Compound, Space group, Method, Result
Ba5S4Te, Immm, DFT-PBEsol, hole effective mass (harmonic mean over directions) 0.586 mₑ
Ba4SSe3, R-3m, DFT-PBEsol, hole effective mass (harmonic mean over directions) 0.490 mₑ; Voigt–Reuss–Hill shear modulus 23.50 GPa; VRH-averaged elastic modulus E 59.36 GPa; single-crystal elastic constant C11 71.22 GPa; single-crystal elastic constant C12 22.99 GPa